* crystal of GeO2 with aluminum doping of 10^18.3 per cm³, thermally annealed at 800 °C following 1000 °C growth at anion share 0.9 under hydrogen at 10^−0.5 bar: r2SCAN (remark: hydrogen from H2 or its compound with the anion, whichever gives it the lower chemical potential) Fermi level at 300 K 0.105 eV, acceptor level 0.112 eV, log10 of the solubility per cm³ 20.22, supersaturation -0.989 eV
* magnesium-doped c-GaN with a doping level of 10^15.8 cm⁻³, grown in 10^−1 bar of hydrogen at 1150 °C (anion share 0.8) and post-annealed at 800 °C: r2SCAN (remark: hydrogen from H2 or its compound with the anion, whichever gives it the lower chemical potential) Fermi level at 300 K 0.250 eV, acceptor level 0.127 eV
* AlN doped to 10^17.9 cm⁻³ with magnesium and grown at 650 °C in 10^0 bar of hydrogen with the anion chemical potential a fraction 1 of the way from the anion-poor to the anion-rich limit: r2SCAN (remark: hydrogen from H2 or its compound with the anion, whichever gives it the lower chemical potential) Fermi level at 300 K 0.213 eV, acceptor level 0.309 eV, log10 of the compensating charge per cm³ 14.73
* 15% GeO2-alloyed SnO2 (dopant: N at 10^15.4/cm³, T_growth: 600 °C, anion share: 1, hydrogen pressure during growth: 10^0 bar): r2SCAN (remark: hydrogen from H2 or its compound with the anion, whichever gives it the lower chemical potential) Fermi level at 300 K 1.45 eV, supersaturation 3.05 eV